First-principles data

monoclinic NbNiGe2Si2 (C2, monoclinic) was studied in PBEsol, where its average of the 10 shortest interatomic distances from the Nb site equals 2.703 angstrom.
W2NbGe2Si4 (C2/m) was studied in r2SCAN, where its average of the 10 shortest interatomic distances from the Nb site equals 2.676 angstrom.
monoclinic TiNbVSi6 (P2, monoclinic) was studied in r2SCAN, where its average of the 10 shortest interatomic distances from the Nb site equals 2.664 angstrom.
monoclinic ZrTaNbSi6 (P2, monoclinic) was studied in r2SCAN, where its average of the 10 shortest interatomic distances from the Nb site equals 2.734 angstrom.